DFT results

formula	case	method	remark	C_Q(¹⁷O) [MHz]
amorphous InGaZnO4 (cooled at 270 K/ps)	O atom (bonded to 3 In; 3.84 Å from the defect) at interstitial H (charge +1; as a hydroxyl; nearest metals Ga at 2.3 Å, In at 2.5 Å, Ga at 2.5 Å, Zn at 2.6 Å and Ga at 2.7 Å)	LAK on r²SCAN geometries	such values missed their lab check; a learned potential made the glass	3.92